Calculated properties

## InGaZnO4 in a low-density amorphous state at 5.53 g/cm³, In atom (bonded to 6 O; 2.81 Å from the defect) at an O vacancy holding two H (charge +2; as one H on metal and a hydroxyl; the missing O was bonded to 2 In and 2 Zn; nearest metals In at 1.9 Å, In at 2.1 Å, Zn at 2.4 Å, Zn at 3.1 Å and Ga at 3.6 Å)
DFT-r2SCAN results
remark: such values missed their lab check, which had only other elements; a learned potential made the glass
¹¹⁵In C_Q: 213 MHz
η (EFG): 0.39